formula, method, remark, result
"AlAsSb (6.25% Sb)/Ge, pseudomorphic on GaAs(110)", HSE06+SOC, this method failed a lab check: barrier for electrons, electron barrier from the first layer into the second 0.026 eV
AlGaN2(10-10)/ScRu interface, r2SCAN, -, interface energy -0.27 J/m²
LiGa(110) [Fd-3m]/Mg3P2(110) [Ia-3] stack, r²SCAN+rVV10, -, shortest distance across 2.45 Å; interface dipole 0.46 eV
P6/mmm NbAu2(10-11) on P21/m HfS3(001), r²SCAN+rVV10 with HSE06 band edges, this method failed a lab check: a barrier's change between two metals on one substrate, electron barrier 0.35 eV; hole barrier 1.59 eV
amorphous Dy2Mg2O5 on GaN, dielectric-dependent PBE0, a learned potential made the glass; 4f levels left out, computed insulator gap 5.586 eV
Co(0001)/1L MoSSe (Se side down) junction, r²SCAN+rVV10, -, unrelaxed work of separation 1.110 J/m²; spacing 2.403 Å; work function of the contact 5.131 eV; change of vacuum level on adding the sheet 0.015 eV
Ge(111)/Ni3Sn4 interface, r2SCAN, -, interface energy 0.72 J/m²
"I-42m Zr3GeO8(101) on Fm-3m Al(111), which rearranged", r²SCAN+rVV10, an idealized interface; this method failed its lab check, inverse interface capacitance with relaxed ions 0.4 m²/F; added equivalent oxide thickness with relaxed ions 0.1 Å
a-Hf0.7Ge0.3O2/4H-SiC gate stack, r²SCAN with hybrid band edges, a learned potential made the glass, hole barrier 2.082 eV
crystalline Al3Re–a-ZrO2 interface, r2SCAN, a learned potential made the glass; this method failed its lab check, effective work function 3.790 eV
"LaScO3/La0.5Y0.5Sc0.75In0.25O3, pseudomorphic on LaScO3(001)", a dielectric-dependent hybrid+SOC, -, hole barrier from the first layer into the second 0.047 eV; computed first layer's gap 6.168 eV; computed second layer's gap 6.455 eV
CaO2H2(0001) [P-3m1] with a Pt2Si(101) [I4/mmm] overlayer, r²SCAN+rVV10 with HSE06 band edges, this method failed a lab check: a barrier's change between two metals on one substrate, electron barrier 4.69 eV; hole barrier 1.45 eV